First-principles data

We ran r2SCAN+rVV10 on a surface Ni atom (bonded to H and 4 Si, and to Si of the adsorbate; 0.1 Å above the adsorbate-free surface's top heavy atom) beside reacted trisilylamine (split into H7NSi3 (on Ni and Si), H (on Si) and H (on Ni)) on bare NiSi (010) substrate (Pnma axes, b < a, c) (0.89 nm⁻² coverage) (remark: the thin slab distorts; the surface is metastable, as it has a lower form; other products may be lower) and found that its d_Ni-H is 1.61 Å, its distance from Ni to its nearest bonded Si neighbour is 2.28 Å, its longest Ni–Si bond length is 2.36 Å and its Ni–Si(ads) bond length is 2.54 Å.